First-principles data

Sn2SO5 in P-421c was studied in HSE06, where its calculated bandgap equals 4.60 eV.